First-principles data

Q: What does HSE06 give for Zr3InN2 [P63/mmc]?
A: The D(E) averaged from about 0.4 eV below to about 0.4 eV above EF is 0.389 states/eV per atom.